At the r2SCAN level, an O atom (bonded to 1 In, 2 Ga and 1 Zn; 3.35 Å from the defect) at an O vacancy (charge 0; the missing O was bonded to 1 In, 2 Ga and 1 Zn; nearest metals Ga at 1.6 Å, In at 1.7 Å, Ga at 2.1 Å, Zn at 2.5 Å and Zn at 3.6 Å) in amorphous mixed oxide of indium, gallium and zinc in the atomic proportions 1:2:1 (remark: not checked against measurements; a learned potential made the glass; with the core hole its sign may differ) shows an initial-state O 1s binding energy relative to the average for oxygen in the defect-free film of 0.21 eV and an initial-state chemical shift of the O 1s XPS binding energy from the same atom's defect-free value of -0.21 eV.
At the r2SCAN level, an O atom (neighbours Ga at 1.83 Å (which has 4 O), In at 2.16 Å (5 O), In at 2.30 Å (5 O), In at 2.55 Å (4 O); 2.75 Å from the defect) at an O vacancy holding one H (charge -1; as H on metal; the missing O was bonded to 2 In, 1 Ga and 1 Zn; nearest metals Ga at 1.8 Å, In at 1.9 Å, Zn at 2.6 Å, In at 3.0 Å and Ga at 3.6 Å) in amorphous mixed oxide of indium, gallium and zinc in the atomic proportions 1:3:2 (remark: not checked against measurements; a learned potential made the glass; it may ionize in a larger cell; metals trap two of the electrons, and in HSE06 such forms are almost never as stable as charge +1; without the cell's charged background, about 0.2 eV higher per unit of positive charge; with the core hole its sign may differ) shows an initial-state O 1s binding energy relative to the average for oxygen in the defect-free film of 0.53 eV and an initial-state chemical shift of the O 1s XPS binding energy from the same atom's defect-free value of 0.49 eV.
At the r2SCAN level, an O atom (bonded to 1 In, 1 Ga and 2 Zn; 3.30 Å from the defect) at an O vacancy (charge 0; the missing O was bonded to 1 In, 2 Ga and 1 Zn; nearest metals Ga at 1.6 Å, In at 2.1 Å, Ga at 2.2 Å, Zn at 2.5 Å and Ga at 2.9 Å) in amorphous InGaZnO₄ with a low mass density of 4.75 g cm⁻³ (remark: not checked against measurements; a learned potential made the glass; with the core hole its sign may differ) shows an initial-state O 1s binding energy relative to the average for oxygen in the defect-free film of 0.48 eV and an initial-state chemical shift of the O 1s XPS binding energy from the same atom's defect-free value of -0.01 eV.
According to r2SCAN, an O atom (bonded to 2 Ga and 2 Zn; to 2 Ga and 1 Zn without the defect; 2.49 Å from the defect) at an O vacancy (charge 0; the missing O was bonded to 2 Ga and 2 Zn; nearest metals Ga at 1.4 Å, Ga at 1.6 Å, Zn at 2.1 Å, Zn at 2.6 Å and Ga at 3.4 Å) in amorphous Ga-Zn mixed oxide with a molar Ga-to-Zn ratio of 2:1 (remark: not checked against measurements; a learned potential made the glass; with the core hole its sign may differ) has an initial-state O 1s binding energy relative to the average for oxygen in the defect-free film of 0.44 eV and an initial-state chemical shift of the O 1s XPS binding energy from the same atom's defect-free value of 0.28 eV.
According to r2SCAN, an O atom (bonded to 2 In and 1 Zn; 3.90 Å from the defect) at interstitial H (charge -1; as a hydroxyl; nearest metals In at 2.5 Å, Zn at 2.6 Å, In at 2.7 Å, In at 2.9 Å and In at 2.9 Å) in amorphous In-Zn mixed oxide with a molar In-to-Zn ratio of 2:1 (remark: not checked against measurements; a learned potential made the glass; it may ionize in a larger cell; metals trap two of the electrons, and in HSE06 such forms are almost never as stable as charge +1; includes a lasting rearrangement of the glass; without the cell's charged background, about 0.2 eV higher per unit of positive charge; with the core hole its sign may differ) has an initial-state O 1s binding energy relative to the average for oxygen in the defect-free film of 0.03 eV and an initial-state chemical shift of the O 1s XPS binding energy from the same atom's defect-free value of -0.03 eV.
According to r2SCAN, an O atom (bonded to 4 In; 2.70 Å from the defect) at interstitial H (charge +1; as a hydroxyl; nearest metals In at 2.7 Å, In at 2.7 Å, In at 2.8 Å, In at 3.1 Å and In at 3.3 Å) in amorphous In2O3 (remark: not checked against measurements; a learned potential made the glass; includes a lasting rearrangement of the glass; without the cell's charged background, about 0.2 eV higher per unit of positive charge; with the core hole its sign may differ) has an initial-state O 1s binding energy relative to the average for oxygen in the defect-free film of 0.09 eV and an initial-state chemical shift of the O 1s XPS binding energy from the same atom's defect-free value of 0.02 eV.
At the r2SCAN level, an O atom (neighbours In at 2.08 Å (which has 5 O), In at 2.11 Å (5 O), In at 2.28 Å (6 O), In at 2.49 Å (6 O)) in amorphous In-Zn mixed oxide with a molar In-to-Zn ratio of 1:1 (pristine, quenched model 1) (remark: not checked against measurements; a learned potential made the glass) shows an initial-state O 1s binding energy relative to the average for oxygen in the defect-free film of 0.15 eV.
According to r2SCAN, an O atom (bonded to 1 Ga and 2 Zn; 3.46 Å from the defect) at interstitial H (charge +1; as a hydroxyl; nearest metals Zn at 2.5 Å, Zn at 2.7 Å, Zn at 2.8 Å, Ga at 2.8 Å and Ga at 3.1 Å) in amorphous Ga-Zn mixed oxide with a molar Ga-to-Zn ratio of 1:2 (remark: not checked against measurements; a learned potential made the glass; includes a lasting rearrangement of the glass; without the cell's charged background, about 0.2 eV higher per unit of positive charge; with the core hole its sign may differ) has an initial-state O 1s binding energy relative to the average for oxygen in the defect-free film of -0.26 eV and an initial-state chemical shift of the O 1s XPS binding energy from the same atom's defect-free value of -0.05 eV.
According to r2SCAN, an O atom (bonded to 4 Zn; 3.95 Å from the defect) at interstitial H (charge -1; as H on metal; nearest metals In at 1.8 Å, Zn at 1.9 Å, In at 2.7 Å, Zn at 2.8 Å and Zn at 3.6 Å) in amorphous mixed oxide of indium, gallium and zinc in the atomic proportions 5:1:3 (remark: not checked against measurements; a learned potential made the glass; usually not the lowest form at this charge; without the cell's charged background, about 0.2 eV higher per unit of positive charge; with the core hole its sign may differ) has an initial-state O 1s binding energy relative to the average for oxygen in the defect-free film of -0.24 eV and an initial-state chemical shift of the O 1s XPS binding energy from the same atom's defect-free value of -0.05 eV.
According to r2SCAN, an O atom (neighbours Ga at 1.90 Å (which has 4 O), Zn at 1.94 Å (4 O), Zn at 1.98 Å (3 O), Zn at 2.06 Å (4 O); 3.45 Å from the defect) at an O vacancy (charge 0; the missing O was bonded to 4 Zn; nearest metals Zn at 1.5 Å, Zn at 1.8 Å, Zn at 1.9 Å, Zn at 2.8 Å and Zn at 3.3 Å) in amorphous mixed oxide of indium, gallium and zinc in the atomic proportions 1:1:4 (remark: not checked against measurements; a learned potential made the glass; with the core hole its sign may differ) has an initial-state O 1s binding energy relative to the average for oxygen in the defect-free film of 0.17 eV and an initial-state chemical shift of the O 1s XPS binding energy from the same atom's defect-free value of 0.53 eV.
At the r2SCAN level, an O atom (bonded to 2 In and 1 Ga; 1.86 Å from the defect) at interstitial H (charge -1; as a hydroxyl; nearest metals In at 2.4 Å, In at 2.5 Å, Ga at 2.9 Å, Ga at 2.9 Å and In at 3.1 Å) in amorphous mixed oxide of indium, gallium and zinc in the atomic proportions 4:2:3 (remark: not checked against measurements; a learned potential made the glass; it may ionize in a larger cell; metals trap two of the electrons, and in HSE06 such forms are almost never as stable as charge +1; includes a lasting rearrangement of the glass; without the cell's charged background, about 0.2 eV higher per unit of positive charge; with the core hole its sign may differ) shows an initial-state O 1s binding energy relative to the average for oxygen in the defect-free film of -0.28 eV and an initial-state chemical shift of the O 1s XPS binding energy from the same atom's defect-free value of 0.34 eV.
At the r2SCAN level, an O atom (bonded to 1 In and 2 Ga; to 2 In and 1 Ga without the defect; 2.06 Å from the defect) at an O vacancy (charge 0; the missing O was bonded to 2 In and 2 Ga; nearest metals Ga at 1.8 Å, In at 1.8 Å, Ga at 2.2 Å, In at 2.8 Å and Ga at 3.5 Å) in amorphous In-Ga mixed oxide with a molar In-to-Ga ratio of 1:2 (remark: not checked against measurements; a learned potential made the glass; includes a lasting rearrangement of the glass; with the core hole its sign may differ) shows an initial-state O 1s binding energy relative to the average for oxygen in the defect-free film of 0.07 eV and an initial-state chemical shift of the O 1s XPS binding energy from the same atom's defect-free value of 0.41 eV.
According to r2SCAN, an O atom (bonded to 2 In and 1 Ga; 2.56 Å from the defect) at an O vacancy holding one H (charge +1; as H on metal; the missing O was bonded to 1 In and 2 Ga; nearest metals Ga at 2.0 Å, In at 2.0 Å, Ga at 2.4 Å, Ga at 3.5 Å and Zn at 3.5 Å) in amorphous mixed oxide of indium, gallium and zinc in the atomic proportions 2:3:1 (remark: not checked against measurements; a learned potential made the glass; without the cell's charged background, about 0.2 eV higher per unit of positive charge; with the core hole its sign may differ) has an initial-state O 1s binding energy relative to the average for oxygen in the defect-free film of -0.47 eV and an initial-state chemical shift of the O 1s XPS binding energy from the same atom's defect-free value of 0.20 eV.
According to r2SCAN, an O atom (bonded to 1 In, 1 Ga and 2 Zn; 3.21 Å from the defect) at an O vacancy (charge +2; the missing O was bonded to 2 In and 2 Zn; nearest metals In at 2.0 Å, Zn at 2.4 Å, In at 2.5 Å, Zn at 3.2 Å and Zn at 3.3 Å) in amorphous mixed oxide of indium, gallium and zinc in the atomic proportions 1:1:2 (remark: not checked against measurements; a learned potential made the glass; includes a lasting rearrangement of the glass; without the cell's charged background, about 0.2 eV higher per unit of positive charge; with the core hole its sign may differ) has an initial-state O 1s binding energy relative to the average for oxygen in the defect-free film of 0.85 eV and an initial-state chemical shift of the O 1s XPS binding energy from the same atom's defect-free value of 0.47 eV.
At the r2SCAN level, an O vacancy holding two H (charge +2) in amorphous mixed oxide of indium, gallium and zinc in the atomic proportions 3:1:2 (remark: not checked against measurements; a learned potential made the glass; without the cell's charged background, about 0.2 eV higher per unit of positive charge; with the core hole its sign may differ; some sites include a lasting rearrangement of the glass) shows an initial-state O 1s core-level shift (CLS) in binding energy versus the same atoms in the pristine host, averaged first over non-OH O within a 4 Å radius of the defect and then over 5 defect sites of 0.12 eV, an initial-state O 1s core-electron binding energy shift (ΔCEBE) from the same atoms in the defect-free host, averaged over non-hydroxyl O within 4 Å of the defect, minimum of 5 sites sampled of -0.05 eV and a highest of 5 per-site averages of the initial-state O 1s XPS binding energy shift for non-hydroxyl oxygen within 4 Å of the defect, with respect to the same atoms in its absence of 0.19 eV.
According to r2SCAN, an O atom (bonded to 1 In and 2 Ga; 3.20 Å from the defect) at an O vacancy (charge 0; the missing O was bonded to 2 In and 1 Ga; nearest metals Ga at 1.6 Å, In at 2.0 Å, In at 2.6 Å, In at 2.9 Å and In at 3.7 Å) in amorphous In-Ga mixed oxide with a molar In-to-Ga ratio of 3:1 (remark: not checked against measurements; a learned potential made the glass; with the core hole its sign may differ) has an initial-state O 1s binding energy relative to the average for oxygen in the defect-free film of -0.33 eV and an initial-state chemical shift of the O 1s XPS binding energy from the same atom's defect-free value of -0.13 eV.